Simulation summary

the reactant complex of the gas-phase ligand exchange ScHCl2 + AlH3 → ScH2Cl + AlH2Cl, singlet / ωB97X-D3(BJ) / Al-Cl bond distance (bond that forms during the reaction) 4.39 Å / Mayer bond order of the Al–Cl bond formed in the reaction 0.00
ligand-exchange pathway from Ni(CH3)Cl + Al(CH3)3 to Ni(CH3)2 + Al(CH3)2Cl in the gas phase / ωB97X-D3(BJ) / new Al–Cl bond length in the second product 2.11 Å / Mayer bond order (MBO) of the newly formed Al–Cl bond in the second product 1.14 / Hirshfeld charge on Al in the second product 0.58 e